According to DFT (r2SCAN), Al4In3P7 (space group R3m, #160) (uniaxial ε_[1-100] = +3.6%, ε⊥ = 0) has a lowest ω_opt(Γ) (< 0 if imaginary) of 39.42 1/cm. According to DFT (PBEsol), Ga3InPSb3 (space group P3m1, #156) (uniaxially strained by +2% along [0001]) has a lowest ω_opt(Γ) (< 0 if imaginary) of 30.23 1/cm. According to DFT (PBEsol), TaIrSi (space group F-43m) has a lowest ω_opt(Γ) (< 0 if imaginary) of 201.3 1/cm, an average electronic part of the relative permittivity of 17.80, an average lattice thermal conductivity at 300 K of 51.35 W/m-K, a mean phonon thermal conductivity κph at 300 K, excluding phonon-isotope scattering of 51.83 W/m-K, a long-wavelength index of refraction (isotropic average) of 4.220 and a birefringence Δn (ne − no) of 0.000. According to DFT (LDA), carbon diselenide (CSe2) (space group Cmce, #64) (3 GPa) has a lowest ω_opt(Γ) (< 0 if imaginary) of 54.95 1/cm. According to DFT (PBEsol), MgPbSe2 (space group P-3m1, #164) has a lowest ω_opt(Γ) (< 0 if imaginary) of 59.01 1/cm. According to PET-OMat-S (machine-learned potential), Ag2PdTi3 (space group P4/mmm, #123) has a lowest ω_opt(Γ) (< 0 if imaginary) of 68.27 1/cm. According to MACE-MPA-0 (machine-learned potential), SnZn4Se5 (space group Imm2) has a lowest ω_opt(Γ) (< 0 if imaginary) of 23.91 1/cm. According to PET-MAD-S 1.6+D3(BJ) (machine-learned potential), KMg4Sb3 (space group R-3m, #166) has a lowest ω_opt(Γ) (< 0 if imaginary) of 56.05 1/cm, an average lattice thermal conductivity at 300 K of 2.990 W/m-K, a κL perpendicular to c at 300 K of 3.731 W/m-K, a c-axis κ_lat at 300 K of 1.510 W/m-K and a mean phonon thermal conductivity κph at 300 K, excluding phonon-isotope scattering of 3.012 W/m-K. According to HSEsol, Pt2RhZn (space group Cmmm, #65) (biaxially strained by -1.5% in the (001) plane) has a lowest ω_opt(Γ) (< 0 if imaginary) of 78.48 1/cm. At the DFT (PBEsol) level, CdPb6S7 (space group I4/mmm, #139) shows a lowest ω_opt(Γ) (< 0 if imaginary) of -58.42 1/cm. At the DFT (r2SCAN) level, BiO2Y2 (space group I4/mmm, #139) shows a lowest ω_opt(Γ) (< 0 if imaginary) of 58.58 1/cm. At the DFT (PBEsol) level, In2Al3As4Sb (space group R3m) (on the lattice of In2Al3P4Sb) shows a lowest ω_opt(Γ) (< 0 if imaginary) of 27.90 1/cm. According to PET-OMat-S (machine-learned potential), RuSi2Zr2 (space group Immm, #71) has a lowest ω_opt(Γ) (< 0 if imaginary) of 151.6 1/cm. At the DFT (r2SCAN) level, GaSbSn (space group P-3m1, #164) (uniaxially strained by -3% along [1-100]) shows a lowest ω_opt(Γ) (< 0 if imaginary) of 31.31 1/cm. According to DFT (r2SCAN), CSiSn8 (space group I-4, #82) has a lowest ω_opt(Γ) (< 0 if imaginary) of 54.62 1/cm. According to HISS, F6ScTl (space group R-3, #148) (5 GPa) has a lowest ω_opt(Γ) (< 0 if imaginary) of 89.85 1/cm.